First-principles data

Formula, Space group, System, Theory, Remark, net spin moment [μ_B/atom], experimental value
(010) Co2Fe2Mn surface, Imm2, t_film = 6.9 Å, r²SCAN, -, 2.5, -
Ni4Pt3Mn5, Pm, -, GGA-PBEsol, not the ground state, 1.5, -
(11-20) PdCo surface, P-6m2, t_film = 9.3 Å, GGA-PBEsol, -, 1.1, -
(11-20) CrCuS2 surface, R3m, t_film = 3.5 Å, HSE, -, 0.8, -
Zn2Mg2CoO5, Imm2, -, LAK, -, 0.3, -
L12 Ni3Cu, -, -, WC, -, 0.4, -
(11-20) NiPd surface, R-3m, t_film = 5.3 Å, DFT-LDA, -, 0.6, -
FeCl3, -, sheet, GGA-PBEsol, not the ground state, 1.2, -
CuCo, P-6m2, -, r²SCAN, -, 0.9, -
fcc Co, -, -, GGA-PBE, -, 1.6, saturation moment per atom 1.7 μB (close-packed cubic)
(111) gamma′-Co3W surface, -, t_film = 8.3 Å, revPBE, -, 0.3, -
(110) full-Heusler SnCo2Ti surface, -, t_film = 4.3 Å, DFT-LDA, -, 0.0, -